Computed values

- V₉Ir (C2/m), (100) slab, 12.0 Å film: DFT-LDA (remark: doubtful: it includes the strain energy of another functional's geometry) γ_surf 3.78 J m-2
- KCNSe (P21/c), (010) surface, 11.2 Å film: HSE06 hybrid DFT γ_surf 0.10 J m-2
- TiAu₃Zn₂ (P4/mmm), (110) slab, 6.5 Å film: r2SCAN meta-GGA γ_surf 1.16 J m-2
- Rh₃Pt (I4/mmm), (100) slab, 9.5 Å film: HSE06 hybrid DFT (remark: doubtful: it includes the strain energy of another functional's geometry) γ_surf 2.53 J m-2
- ordered Cd₀.₇₅Zn₀.₂₅S₀.₇₅Te₀.₂₅ (Cm), (010) slab, 6.2 Å film: r²SCAN+SOC (remark: doubtful: it includes the strain energy of another functional's geometry) γ_surf 0.32 J m-2
- ordered ZnS₀.₅Te₀.₅ (R3m), (11-20) slab, 4.0 Å film: WC γ_surf 0.29 J m-2
- Ra2Sn (Fm-3m), (111) surface, 19.6 Å film: LDA+SOC (remark: doubtful: it includes the strain energy of another functional's geometry) γ_surf 0.36 J m-2
- RuPd₂NiGe₂ (P4₂/nmc), (001) slab, 6.4 Å film: r2SCAN meta-GGA γ_surf 1.32 J m-2
- CaSc₂Pt₃ (P4/mmm), (101) slab, 12.4 Å film: HSE06 hybrid DFT (remark: doubtful: it includes the strain energy of another functional's geometry) γ_surf 1.54 J m-2
- Ti5Ta (P-62m), (10-10) surface, 4.3 Å film: HSE06 hybrid DFT (remark: doubtful: it includes the strain energy of another functional's geometry) γ_surf 2.04 J m-2
- YbHg (Pm-3m), (110) slab, 7.8 Å film: HSE06 hybrid DFT (remark: doubtful: it includes the strain energy of another functional's geometry) γ_surf 0.70 J m-2
- La2ScTiO6 (P21/c), (010) surface, 11.3 Å film: DFT (PBEsol) γ_surf 1.13 J m-2
- Ru₂Co₅ (R-3m), (10-11) slab, 11.0 Å film: PET-OMat-S (machine-learned potential) γ_surf 2.27 J m-2
- Au3Cu2 (C2/m), (001) surface, 4.5 Å film: PET-MAD-S 1.6 (machine-learned potential) γ_surf 1.27 J m-2 [measured: Cu0.4Au0.6 (alloy): mean surface energy 0.91 J/m² (1123 K)]
- HfNb₂WN₄ (P-6m2), (11-20) slab, 4.5 Å film: DFT (PBEsol) γ_surf 2.39 J m-2
- Hf₂CSi (P6₃/mmc), (11-20) slab, 8.1 Å film: HISS (remark: doubtful: it includes the strain energy of another functional's geometry) γ_surf 2.39 J m-2
- Bi₃AsS₃ (P2₁/m), (010) slab, 8.2 Å film: r²SCAN+D3(BJ) γ_surf 0.41 J m-2
- Si₄CGe₃ (P3m1), (11-20) slab, 5.5 Å film: DFT (PBEsol) γ_surf 0.68 J m-2
- K₂PtSb₂ (Cmcm), (100) slab, 10.3 Å film: r²SCAN+rVV10 γ_surf 0.38 J m-2
- RuNiSi (Pnma), (001) slab, 10.4 Å film: HSE06 hybrid DFT (remark: doubtful: it includes the strain energy of another functional's geometry) γ_surf 2.72 J m-2
- ZrNi₂In₅ (I4/mmm), (100) slab, 4.3 Å film: DFT-LDA (remark: doubtful: it includes the strain energy of another functional's geometry) γ_surf 1.41 J m-2
- BaPdNiZn (R3m), (11-20) slab, 8.6 Å film: HSE06 hybrid DFT (remark: doubtful: it includes the strain energy of another functional's geometry) γ_surf 0.81 J m-2
- LuSeO3Cl (Pnma), (010) surface, 10.2 Å film: DFT (PBEsol) γ_surf 0.43 J m-2
- PtCu4 (I4/m), (001) surface, 5.5 Å film: PET-OMAD-S (machine-learned potential) γ_surf 1.89 J m-2
- AcZnAsO (P4/nmm), (100) slab, 6.2 Å film: HSE06 hybrid DFT γ_surf 0.90 J m-2
- Au₃Ag (I4/mmm), (100) slab, 6.1 Å film: r²SCAN+SOC (remark: doubtful: it includes the strain energy of another functional's geometry) γ_surf 1.11 J m-2
- BaMnP₂Se₈ (P-3), (10-10) slab, 5.3 Å film: PBEsol+SOC (remark: doubtful: it includes the strain energy of another functional's geometry) γ_surf 0.34 J m-2
- TiIr₂RhAl₄ (R-3m), (11-20) slab, 10.7 Å film: PET-OMat-S (machine-learned potential) (remark: not the ground state) γ_surf 1.42 J m-2
- Ti2Pt (I4/mmm), (100) surface, 7.8 Å film: MS-PBEl (remark: doubtful: it includes the strain energy of another functional's geometry) γ_surf 2.42 J m-2
- BaPdIn (C2/m), (001) surface, 17.1 Å film: HSE06 hybrid DFT (remark: doubtful: it includes the strain energy of another functional's geometry) γ_surf 0.41 J m-2
- HgIn₄As₄Se (R3m), (11-20) slab, 6.5 Å film: PET-OMAD-S (machine-learned potential) γ_surf 0.48 J m-2
- LaYBiTe (R3m), (11-20) surface, 9.0 Å film: r2SCAN meta-GGA γ_surf 0.87 J m-2